Computed values

We ran anisotropic Eliashberg theory in r2SCAN on RhLaGe$_{2}$ (Cmcm, No. 63) and found that its T$_{c}$ (anisotropic Eliashberg, r2SCAN, any SOC correction included) is 1.8 K.